{"compound": "Ti", "space_group": "P63/mmc", "system": "Rh_i migration", "method": "RPBE on r2SCAN geometries", "remark": "the same calculation in r2SCAN missed its lab check", "E_saddle,max − E_sub [eV]": 1.77}